## single gas-phase pair of neutral Be and Sr atoms, lowest state found, impact parameter b = 0, vs. Ecm
scalar-relativistic Hartree-Fock results
remark: not checked against measurements
closest-approach distance at 1 eV: 2.458 Å
closest-approach distance at 3 eV: 1.968 Å
closest-approach distance at 10 eV: 1.441 Å
closest-approach distance at 30 eV: 1.107 Å
closest-approach distance at 100 eV: 0.794 Å
closest-approach distance at 300 eV: 0.545 Å